Crystal, System, Theory, Remark, Result
α-cristobalite SiO2(101) with 4.9 single silanols per nm², "reaction Ga-O-H* + InMe3 → Ga-O-InMe2* + CH4 (next cycle's ligand exchange; following O-H* + GaMe3 → O-GaMe2* + CH4 and then O-GaMe2* + H2O → O-GaMe(OH)* + CH4 and then O-GaMe(OH)* + H2O → O-Ga(OH)2* + CH4; the grafted Ga is bonded to one O and one OH of the surface), 1.63 nm² cell", transition-state theory on RPBE//r²SCAN+rVV10, r2SCAN+rVV10 missed its lab check on barriers; the reference surface relaxed to a lower form; the starting fragment isn't quite the equation's, log10 of the reaction rate per free site (s⁻¹) from the gas phase at 1 Torr and 400 °C -1.9; log10 of the rate constant (s⁻¹) for reaction from the adsorbed state at 100 °C 7.7
Si(100)-(2×1):H with one H per dimer atom, "etch step H2O2(g) → H2O (near the surface, with no covalent bond to it) + O (on the site's neighbour Si and a further Si), with the surface's Si-Si and As-Si parted (the first reaction of H2O2 near the Si-Si back bond of (*Si)2(*SiH)SiH; doped with As; As in place of a subsurface Si, two bonds from the site), lateral cell size: 1.18 nm²", transition-state theory on RPBE//r²SCAN+rVV10, "r2SCAN+rVV10 missed its lab check on barriers; a state is metallic, and so sensitive to the k-mesh; another bond may react more easily; for very heavy doping, and the dopant's effect is uncertain by about 0.1 eV", log10 of the reaction rate per free site in s⁻¹ from the gas phase at 1 Torr and 25 °C -1.3; log10 of the reaction rate per free site in s⁻¹ from the gas phase at 1 Torr and 250 °C 0.9; log10 of the reaction rate per free site in s⁻¹ from the gas phase at 1 Torr and 600 °C 2.3
amorphous HfO2 with 6.7 OH per nm², "reaction O-H* + ZnEt2 → O-ZnEt* + C2H6 (first ligand exchange), 1.19 nm² cell", transition-state theory on HSE06-D3(BJ)//r²SCAN+rVV10, r2SCAN+rVV10 missed its lab check on barriers; one patch of a glass that a learned potential made, log10 of the reaction rate per free site in s⁻¹ from the gas at 1 Torr and 300 °C 4.3; log10 of the reaction rate per free site in s⁻¹ from the gas at 1 Torr and 400 °C 3.6; log10 of the rate constant in s⁻¹ from the adsorbed state at 100 °C 4.3; log10 of the rate constant in s⁻¹ from the adsorbed state at 200 °C 6.1; log10 of the rate constant in s⁻¹ from the adsorbed state at 300 °C 7.2; log10 of the rate constant in s⁻¹ from the adsorbed state at 400 °C 8.0
(110) face of GaAs with no preadsorbed species, "etch step CH3F(g) → CH3 (on 1 As) + F (on 1 Ga) (CH3F breaking its C-F bond), lateral cell size: 1.35 nm²", transition-state theory on rev-vdW-DF2//r²SCAN+rVV10, not checked against measurements, log10 of the reaction rate per free site in s⁻¹ from the gas phase at 1 Torr and 25 °C -3.8; log10 of the reaction rate per free site in s⁻¹ from the gas phase at 1 Torr and 250 °C -1.4; log10 of the reaction rate per free site in s⁻¹ from the gas phase at 1 Torr and 600 °C 0.2; log10 of the rate constant in s⁻¹ for reaction from the adsorbed state at 25 °C 0.7; log10 of the rate constant in s⁻¹ for reaction from the adsorbed state at 250 °C 5.1; log10 of the rate constant in s⁻¹ for reaction from the adsorbed state at 600 °C 7.4
clean Ge(001)-2×1 with −3.0% in-plane biaxial strain, "reaction Si2H6(g) → SiH3* + SiH3* (dissociative adsorption; the two halves go to the two atoms of one dimer) at whichever two nearby dimer atoms give the lowest path (bare Ge and bare Ge), 2.41 nm² simulation cell", transition-state theory on rev-vdW-DF2//r²SCAN+rVV10, r2SCAN+rVV10 missed its lab check on barriers; a lower path may exist, log10 of the reaction rate per free site in s⁻¹ from the gas at 1 Torr and 300 °C -3.7; log10 of the reaction rate per free site in s⁻¹ from the gas at 1 Torr and 400 °C -2.8; log10 of the reaction rate per free site in s⁻¹ from the gas at 1 Torr and 500 °C -2.2; log10 of the rate constant in s⁻¹ from the adsorbed state at 300 °C 3.2; log10 of the rate constant in s⁻¹ from the adsorbed state at 400 °C 4.5; log10 of the rate constant in s⁻¹ from the adsorbed state at 500 °C 5.5
bare rutile GeO2(110), "etch step CHF3(g) → CHF2 (on 1 O) + F (on 1 Ge) (CHF3 breaking its C-F bond), 1.07 nm² cell", transition-state theory on HSE06-D3(BJ)//r²SCAN+rVV10, not checked against measurements; a lower path may exist; sensitive to the slab's thickness, log10 of the reaction rate per free site in s⁻¹ from the gas phase at 1 Torr and 25 °C -12.8; log10 of the reaction rate per free site in s⁻¹ from the gas phase at 1 Torr and 250 °C -6.9; log10 of the reaction rate per free site in s⁻¹ from the gas phase at 1 Torr and 600 °C -3.5; log10 of the rate constant in s⁻¹ for reaction from the adsorbed state at 25 °C -9.2; log10 of the rate constant in s⁻¹ for reaction from the adsorbed state at 250 °C -0.1; log10 of the rate constant in s⁻¹ for reaction from the adsorbed state at 600 °C 4.8
TiN(111) where the next N layer is entirely NH, "reaction N-TiI3* + NH3 → N-TiI2(NH2)* + HI (co-reactant's ligand exchange; following N-H* + TiI4 → N-TiI3* + HI; the grafted Ti is bonded to one N and two NH of the surface), 0.93 nm² simulation cell", transition-state theory on RPBE//r²SCAN+rVV10, r2SCAN+rVV10 missed its lab check on barriers; a higher saddle may lie on the way; the reference surface isn't in its lowest form, log10 of the reaction rate per free site in s⁻¹ from the gas at 1 Torr and 100 °C -14.9; log10 of the reaction rate per free site in s⁻¹ from the gas at 1 Torr and 200 °C -11.2; log10 of the reaction rate per free site in s⁻¹ from the gas at 1 Torr and 300 °C -8.7; log10 of the reaction rate per free site in s⁻¹ from the gas at 1 Torr and 400 °C -7.0; log10 of the rate constant in s⁻¹ from the adsorbed state at 100 °C -9.0; log10 of the rate constant in s⁻¹ from the adsorbed state at 200 °C -4.5
clean (110) surface of GaAs, "reaction Ga(CH3)3(g) → Ga(CH3)2* + CH3* (dissociative adsorption; Ga(CH3)2 goes to the Bi atom and CH3 to the Ga atom) at two bonded surface atoms (bare Ga and bare Bi), 1.35 nm² simulation cell", transition-state theory on r²SCAN+rVV10, this method missed its lab check on barriers; a barrierless path may exist, log10 of the reaction rate per free site in s⁻¹ from the gas at 1 Torr and 400 °C 2.0; log10 of the reaction rate per free site in s⁻¹ from the gas at 1 Torr and 550 °C 1.7; log10 of the reaction rate per free site in s⁻¹ from the gas at 1 Torr and 700 °C 1.4; log10 of the rate constant in s⁻¹ from the adsorbed state at 400 °C 11.2; log10 of the rate constant in s⁻¹ from the adsorbed state at 550 °C 11.5; log10 of the rate constant in s⁻¹ from the adsorbed state at 700 °C 11.7
clean (111) surface of silver, "etch step CH3F(g) → CH3 (on 2 Ag) + F (on 3 Ag) (CH3F breaking its C-F bond), in-plane supercell area: 1.15 nm2", transition-state theory on rev-vdW-DF2//r²SCAN+rVV10, not checked against measurements, log10 of the reaction rate per free site (s⁻¹) from the gas at 1 Torr and 25 °C -17.6; log10 of the reaction rate per free site (s⁻¹) from the gas at 1 Torr and 250 °C -8.1; log10 of the reaction rate per free site (s⁻¹) from the gas at 1 Torr and 600 °C -2.7; log10 of the rate constant (s⁻¹) from the adsorbed state at 25 °C -10.5; log10 of the rate constant (s⁻¹) from the adsorbed state at 250 °C -0.3
otherwise clean GaN(10-10) surface, "reaction N2H4(g) + H* → N2H3* + H2(g) (exchange with a surface group; the molecule's H atom bonds to the surface group's H atom, and the rest of the molecule stays on the surface) at a surface Ga atom, 1.32 nm² simulation cell", transition-state theory on ωB97M-V//r²SCAN+rVV10, not checked against measurements, log10 of the reaction rate per free site in s⁻¹ from the gas at 1 Torr and 1100 °C 0.9
adsorbate-free bixbyite Y2O3(111), "etch step CH3Cl(g) → CH3 (on 1 O) + Cl (on 3 Y) (CH3Cl breaking its C-Cl bond), lateral cell size: 1.94 nm²", transition-state theory on rev-vdW-DF2//r²SCAN+rVV10, not checked against measurements; a lower path may exist, log10 of the reaction rate per free site in s⁻¹ from the gas phase at 1 Torr and 250 °C -2.3; log10 of the reaction rate per free site in s⁻¹ from the gas phase at 1 Torr and 600 °C -0.1; log10 of the rate constant in s⁻¹ for reaction from the adsorbed state at 25 °C -8.6; log10 of the rate constant in s⁻¹ for reaction from the adsorbed state at 250 °C 0.5; log10 of the rate constant in s⁻¹ for reaction from the adsorbed state at 600 °C 5.4
"diamond(100)-(2×1), with one H on each dimer atom", "etch step (*C)2(*CH)CH + H2O(g) → (*C)2CH(OH) + *CH2 (H2O breaking the C-C dimer bond), lateral cell size: 1.01 nm²", transition-state theory on rev-vdW-DF2//r²SCAN+rVV10, r2SCAN+rVV10 missed its lab check on barriers; the saddle may be that of another motion, log10 of the reaction rate per free site in s⁻¹ from the gas phase at 1 Torr and 25 °C -49.2; log10 of the reaction rate per free site in s⁻¹ from the gas phase at 1 Torr and 250 °C -26.3; log10 of the reaction rate per free site in s⁻¹ from the gas phase at 1 Torr and 600 °C -13.9; log10 of the rate constant in s⁻¹ for reaction from the adsorbed state at 25 °C -42.8
β-Si3N4(0001) with surface group densities of 6.0 nm⁻² for NH2 and 6.0 nm⁻² for NH, "etch step (*N)2(*NH)Si(OCH3) + H2O(g) → (*N)2(*NH)Si(OH) + CH3OH(g) (H2O replacing OCH3), lateral cell size: 1.50 nm²", transition-state theory on HSE06-D3(BJ)//r²SCAN+rVV10, r2SCAN+rVV10 missed its lab check on barriers; a lower path may exist, log10 of the reaction rate per free site in s⁻¹ from the gas phase at 1 Torr and 25 °C -33.5; log10 of the reaction rate per free site in s⁻¹ from the gas phase at 1 Torr and 250 °C -18.4; log10 of the reaction rate per free site in s⁻¹ from the gas phase at 1 Torr and 600 °C -10.3; log10 of the rate constant in s⁻¹ for reaction from the adsorbed state at 25 °C -30.1; log10 of the rate constant in s⁻¹ for reaction from the adsorbed state at 250 °C -12.1; log10 of the rate constant in s⁻¹ for reaction from the adsorbed state at 600 °C -2.5
clean InP(001)-2×4 reconstruction with mixed dimers, "reaction GeH4(g) → GeH3* + H* (dissociative adsorption; GeH3 goes to the In atom and H to the P atom) at the two atoms of one dimer (bare In and bare P), computational cell spanning 2.77 nm^2", transition-state theory on HSE06-D3(BJ)//r²SCAN+rVV10, r2SCAN+rVV10 missed its lab check on barriers, log10 of the reaction rate per free site (s⁻¹) from the gas phase at 1 Torr and 400 °C -0.7; log10 of the reaction rate per free site (s⁻¹) from the gas phase at 1 Torr and 550 °C 0.3; log10 of the reaction rate per free site (s⁻¹) from the gas phase at 1 Torr and 700 °C 1.0; log10 of the rate constant (s⁻¹) for reaction from the adsorbed state at 400 °C 5.2; log10 of the rate constant (s⁻¹) for reaction from the adsorbed state at 550 °C 6.5; log10 of the rate constant (s⁻¹) for reaction from the adsorbed state at 700 °C 7.5
otherwise H-terminated 3C-SiC(001)-(2×1) surface, "reaction SiHCl3(g) → SiCl3* + H* (dissociative adsorption) at the two atoms of one dimer (bare Si and bare Si), 1.52 nm² simulation cell", transition-state theory on HSE06-D3(BJ)//r²SCAN+rVV10, r2SCAN+rVV10 missed its lab check on barriers, log10 of the reaction rate per free site in s⁻¹ from the gas at 1 Torr and 1100 °C 2.6; log10 of the reaction rate per free site in s⁻¹ from the gas at 1 Torr and 1350 °C 2.5; log10 of the reaction rate per free site in s⁻¹ from the gas at 1 Torr and 1600 °C 2.5; log10 of the rate constant in s⁻¹ from the adsorbed state at 1100 °C 11.0; log10 of the rate constant in s⁻¹ from the adsorbed state at 1350 °C 11.2; log10 of the rate constant in s⁻¹ from the adsorbed state at 1600 °C 11.4
(01-12) face of α-AlF3 after addition of one AlF3 formula unit, "ligand transfer F* + SOCl2 → Cl* + SOFCl, which hands Cl to the added Al atom (originally bonded to 5 F), in-plane supercell area: 1.92 nm2", transition-state theory on r²SCAN+rVV10, this method missed its lab check on barriers; a lower path may exist; the barrier may be largely the molecule's release from another site, log10 of the reaction rate per free site (s⁻¹) from the gas at 1 Torr and 350 °C -9.2; log10 of the rate constant (s⁻¹) from the adsorbed state at 150 °C -18.6; log10 of the rate constant (s⁻¹) from the adsorbed state at 250 °C -12.5; log10 of the rate constant (s⁻¹) from the adsorbed state at 350 °C -8.3
ZrF4(100) in the β phase, "ligand transfer F* + CH3COOH → CH3COO* + HF, which hands CH3COO to a top Zr atom (originally bonded to 6 F), in-plane supercell area: 1.54 nm2", transition-state theory on HSE06-D3(BJ)//r²SCAN+rVV10, r2SCAN+rVV10 missed its lab check on barriers; a lower path may exist; the products lie above the transition state, log10 of the reaction rate per free site (s⁻¹) from the gas at 1 Torr and 350 °C 2.1; log10 of the rate constant (s⁻¹) from the adsorbed state at 150 °C -2.2; log10 of the rate constant (s⁻¹) from the adsorbed state at 250 °C 0.7; log10 of the rate constant (s⁻¹) from the adsorbed state at 350 °C 2.6
hydroxylated rutile SnO2(110) with 4.7 terminal OH and 4.7 bridging OH per nm², "reaction O-H* + TiCl4 → O-TiCl3* + HCl (first ligand exchange), 1.29 nm² simulation cell", transition-state theory on rev-vdW-DF2//r²SCAN+rVV10, r2SCAN+rVV10 missed its lab check on barriers; sensitive to the slab's thickness; the saddle may be that of another motion, log10 of the reaction rate per free site in s⁻¹ from the gas at 1 Torr and 100 °C 4.5; log10 of the reaction rate per free site in s⁻¹ from the gas at 1 Torr and 200 °C 4.1; log10 of the reaction rate per free site in s⁻¹ from the gas at 1 Torr and 300 °C 3.8; log10 of the reaction rate per free site in s⁻¹ from the gas at 1 Torr and 400 °C 3.6; decadic logarithm of the kinetic constant in 1/s for an intermediate crossing the barrier at 100 °C 5.2; decadic logarithm of the kinetic constant in 1/s for an intermediate crossing the barrier at 200 °C 7.2
adsorbate-free Co(0001), "reaction H2O → OH* + H* (dissociative adsorption), 0.84 nm² simulation cell", transition-state theory on rev-vdW-DF2//r²SCAN+rVV10, r2SCAN+rVV10 missed its lab check on barriers, log10 of the reaction rate per free site in s⁻¹ from the gas at 1 Torr and 100 °C -2.3; log10 of the reaction rate per free site in s⁻¹ from the gas at 1 Torr and 200 °C -1.2; log10 of the reaction rate per free site in s⁻¹ from the gas at 1 Torr and 300 °C -0.5; log10 of the reaction rate per free site in s⁻¹ from the gas at 1 Torr and 400 °C 0.1; log10 of the rate constant in s⁻¹ from the adsorbed state at 100 °C 2.4; log10 of the rate constant in s⁻¹ from the adsorbed state at 200 °C 4.5
hydroxyl-covered monoclinic ZrO2(001) bearing 7.5 μ-OH per nm², "etch step *Zr + *OH + HI(g) → *Zr-I + H2O(g) (HI turning OH into H2O), lateral cell size: 1.07 nm²", transition-state theory on RPBE//r²SCAN+rVV10, not checked against measurements; a barrierless path may exist, log10 of the reaction rate per free site in s⁻¹ from the gas phase at 1 Torr and 600 °C 1.1
"zinc-blende ZnS(110), with one H2S for each top Zn, a third of them split into SH and H", "reaction S-H* + TiCl4 → S-TiCl3* + HCl (first ligand exchange), 1.22 nm² cell", transition-state theory on HSE06-D3(BJ)//r²SCAN+rVV10, r2SCAN+rVV10 missed its lab check on barriers; the reference surface relaxed to a lower form, log10 of the reaction rate per free site in s⁻¹ from the gas at 1 Torr and 100 °C 1.0; log10 of the reaction rate per free site in s⁻¹ from the gas at 1 Torr and 200 °C 1.0; log10 of the reaction rate per free site in s⁻¹ from the gas at 1 Torr and 300 °C 0.9; log10 of the reaction rate per free site in s⁻¹ from the gas at 1 Torr and 400 °C 1.0; log10 of the rate constant in s⁻¹ from the adsorbed state at 100 °C 2.6; log10 of the rate constant in s⁻¹ from the adsorbed state at 200 °C 4.7